Calculated properties

- 12H-Na2Ba6Cr2Ru2O17: DFT-r2SCAN Weiss constant θ -240 K
- MnSn3S6 in P21/m: DFT-r2SCAN Weiss constant θ -242 K
- Sr2MnSb2 in Pnma, #62: DFT-r2SCAN Weiss constant θ -558 K
- Ti6CuBi2 in P-62m, #189: DFT-r2SCAN (remark: With all its spins parallel, the crystal lies 7.7 meV per spin above this order in r2SCAN, which is far less than in the model. So its spins don't follow the model, and none of these values can be relied on) Weiss constant θ -146 K
- Cd2NiF6 in P42/mnm: r²SCAN+U Weiss constant θ -1.7 K
- LaCu3Pd4O12 in Im-3, #204: DFT-r2SCAN Weiss constant θ -58 K
- CoAl2S4 in Fd-3m: DFT-r2SCAN Weiss constant θ -178 K
- lithium hexafluoromanganate(IV) in P-3m1, #164: r²SCAN+U Weiss constant θ 2.1 K; vs experiment: Li2MnF6 (phase not stated): Curie-Weiss temperature 0 K